compound, space group, system, functional, result
LuSiO, R-3m, -, SevenNet-0 (machine-learned potential), volume 16.0 Å³ per atom
SnGe₂C₄Si, "I-42m, tetragonal", -, GGA-PBEsol, energy relative to the I-4 ordering -13.47 meV/atom
ZnN, "F-43m, cubic", -, GGA-PBEsol, DOS within ~0.2 eV of EF 0.754 states/eV per atom; mean carrier speed at the Fermi energy 4.648 10⁵ m/s
TiCrP, P-62m, +0.8% biaxial strain in the (0001) plane, HSE, DOS within ~0.2 eV of EF 0.305 states/eV per atom; strain energy per atom 2.444 meV/atom; mean biaxial stress (tension positive) 3.745 GPa